Simulation summary

MnBaO3 in R3m, +3% biaxial strain in the (0001) plane
functional: DFT (r2SCAN)
out-of-plane strain normal to (0001): -1.055 %

NbPI in P-6m2, +1% biaxial strain in the (0001) plane
functional: PBE+D3(BJ)
out-of-plane strain normal to (0001): -0.715 %

BAs in P63/mmc, -1% biaxial strain in the (0001) plane
functional: r2SCAN+rVV10
out-of-plane strain normal to (0001): -0.072 %

Fe2Ni in P-3m1, -1% biaxial strain in the (0001) plane
functional: DFT-PBE
out-of-plane strain normal to (0001): 0.542 %

ordered Ge0.875Si0.125 in P3m1, +0.5% biaxial strain in the (0001) plane
functional: DFT-PBE
out-of-plane strain normal to (0001): -0.164 %

Si3H in P-3m1, +1% biaxial strain in the (0001) plane
functional: rev-vdW-DF2
out-of-plane strain normal to (0001): -0.592 %

Al2Ga3InN6 in P3m1, +1.2% biaxial strain in the (0001) plane
functional: DFT-PBE
out-of-plane strain normal to (0001): -0.613 %

hexagonal ZnSe, +2% biaxial strain in the (0001) plane
functional: DFT-PBEsol
out-of-plane strain normal to (0001): -1.190 %

YFe3 in R-3m, -2.4% biaxial strain in the (0001) plane
functional: DFT-PBE
out-of-plane strain normal to (0001): 1.633 %

ordered Ge1.5Si1.5N4 in R-3m, +1% biaxial strain in the (0001) plane
functional: DFT-PBE
out-of-plane strain normal to (0001): -0.277 %

TiSe in P63/mmc, +1.2% biaxial strain in the (0001) plane
functional: DFT-PBEsol
out-of-plane strain normal to (0001): -0.878 %

SnWS3Se in P3m1, +1% biaxial strain in the (0001) plane
functional: PBE+D3(BJ)
out-of-plane strain normal to (0001): -0.692 %

Fe3InO6 in R3, -1.5% biaxial strain in the (0001) plane
functional: DFT-PBEsol
out-of-plane strain normal to (0001): 1.589 %

Hg6ZnMgSeSTe6 in R3m, +1.5% biaxial strain in the (0001) plane
functional: DFT-PBEsol
out-of-plane strain normal to (0001): -1.194 %

ordered Ge0.5Si2.5N4 in R-3m, +1.5% biaxial strain in the (0001) plane
functional: DFT-PBEsol
out-of-plane strain normal to (0001): -0.378 %

Cd2SSe in R3m, +2% biaxial strain in the (0001) plane
functional: DFT-PBEsol
out-of-plane strain normal to (0001): -1.762 %